{"formula": "NiAu2CuIn2", "sg": "P3m1", "xc": "HSE06", "remark": "doubtful: it includes the strain energy of another functional's geometry", "E_form [eV/atom]": -0.10}